Computed values

Q: What does ωB97M-V//ωB97X-D3(BJ) give for the formation of Nb(CH3O)4(HCHO) and OH from Nb(CH3O)5 and a free O atom via gas-phase abstraction (remark: this method missed its lab check on activation energies)?
A: The activation enthalpy at 298 K (from separated reactants, triplet path) is -30.6 kJ/mol.

Q: What does ωB97M-V//ωB97X-D3(BJ) give for the gas-phase ligand exchange MoH2(EtCp)2 + Al(CH3)3 → MoH(EtCp)2(CH3) + AlH(CH3)2 (remark: not checked against measurements)?
A: The activation enthalpy at 298 K (from separated reactants, singlet path) is 141.2 kJ/mol.